We ran r²SCAN+rVV10 and r²SCAN on CsSmSiS4 in P212121, orthorhombic and found that its strongest infrared line is 501 cm-1, its strongest infrared line's intensity is 406 km/mol, its total infrared intensity is 2175 km/mol and its highest polar longitudinal frequency is 587 cm-1.
We ran r²SCAN+rVV10 and r²SCAN on V2O5 in P21/c and found that its strongest infrared line is 654 cm-1, its strongest infrared line's intensity is 5526 km/mol, its total infrared intensity is 11823 km/mol and its highest polar longitudinal frequency is 1094 cm-1.